rhombohedral Ta$_{7}$Ca$_{6}$N$_{14}$ in R$\bar{3}$ | DFT-PBEsol | bulk modulus: 202 GPa
trigonal MgSi$_{9}$C$_{9}$ in P3m1 | DFT-PBEsol | bulk modulus: 201 GPa